Computed values

Formula, Symmetry, Theory, Result
strontium manganese plutonium oxide Sr3Mn2PuO9, C2/m, hybrid DFT (HSE06), sizes of the largest moments within atomic spheres (Mn) 2.99 μB; sizes of the largest moments within atomic spheres (Pu) 2.84 μB; sizes of the largest moments within atomic spheres (O) 0.13 μB
gold gallium tantalum selenide Au2GaTa2Se4, P3m1, hybrid DFT (HSE06), sizes of the largest moments within atomic spheres (Ta) 0.41 μB